Computed values

We ran r2SCAN on AuSnSb (R3m) and found that its atomic volume is 25.3 Å³ per atom.